amorphous HfO2 with 6.7 F atoms/nm², O atom (bonded to C, and to Hf of the surface) of intact adsorbed CO2, coverage 0.84 per nm² by PBEsol ΔSCF on r²SCAN+rVV10 geometries (remark: not checked against measurements; one small patch, and a learned potential made the glass; the surface is metastable, as it has a lower form; a bond of the surface opens) -> ΔBE(O 1s) vs. O bonded to C in CO2(g) -0.20 eV
α-cristobalite SiO2(101) with 4.9 single silanols per nm², band of the bend of CH bonded to two C and Ru (mixed with the Si-O stretch of OH bonded to Ru and Si; the 5th highest in wavenumber of 5 such; 6 modes per cell) at the reacting site before the step O-Ru(C5H5)* + H2O + H2O → O-Ru(OH)* + CpH + H2O (earlier: RuCp2 binds at O-H and loses Cp as CpH), 1.6 nm² cell by rev-vdW-DF2 (remark: not checked against measurements) -> IIR per cell (E ⊥ surface) 72 km/mol
hydroxylated α-Al2O3(0001), with 15.3 bridging OH per nm², C atom (in a molecule with no bond to the surface; bonded to 3 H and C) of intact adsorbed BuOH, coverage 0.73 per nm² by r²SCAN on r²SCAN+rVV10 geometries -> Bader atomic charge q(C) in the electronic ground state -0.01 e, final-state partial charge on C from Bader analysis, including the charge of the core hole -1.10 e, number of electrons gained by the adsorbate on core-hole formation from Bader analysis, which overestimates the charge transfer 0.06
O(2×2)/Ru(0001) surface with hcp-site O at 1/4 ML coverage, surface Ru atom (bonded to O and 9 Ru, and to Cl of the adsorbate; 1.1 Å below the adsorbate-free surface's top heavy atom; one of 2 alike) beside intact adsorbed WOCl4, coverage 0.99 per nm² by r²SCAN ΔSCF on r²SCAN+rVV10 geometries (remark: its lab check passed, but had no case like this; at best metastable, as a reacted form is lower) -> EB(Ru 3d5/2) (EF = 0, calibrated to one experimental line) 280.14 eV, ΔEB(Ru 3d5/2) relative to the substrate line 0.14 eV, initial-state contribution to the Ru 3d5/2 core-level shift relative to the substrate peak 0.19 eV, Ru 3d5/2 final-state shift vs. the substrate line -0.05 eV
hydroxylated (-111) surface of monoclinic ZrO2 with 4.5 bridging OH groups per nm², C atom (bonded to 3 H and C; one of 4 alike) of intact adsorbed SiH2(NEt2)2, coverage 0.75 per nm² by r²SCAN ΔSCF on r²SCAN+rVV10 geometries (remark: not checked against measurements; a bond of the surface opens) -> core-level C 1s binding-energy shift relative to C bonded to 3 H and C in gaseous SiH2(NEt2)2 -0.63 eV, initial-state part of the C 1s shift (relative to C bonded to 3 H and C in gaseous SiH2(NEt2)2) 0.31 eV, final-state (screening) part of the C 1s shift (relative to C bonded to 3 H and C in gaseous SiH2(NEt2)2) -0.94 eV
Ir(Me-amd)(CO)2* → Ir(CH3NC(CH3)NCH2)(CO)2* + H* over Ir(111) at 6.2 preadsorbed CN per nm², 1.61 nm² cell, Me-amd: N,N'-dimethylacetamidinate by RPBE//rev-vdW-DF2 (remark: this method puts whole depositions too far uphill; the layer rearranges into a higher form than its reference, and a lower one may exist; the search may have missed a lower arrangement of the layer) -> reaction energy with each species adsorbed separately 2.78 eV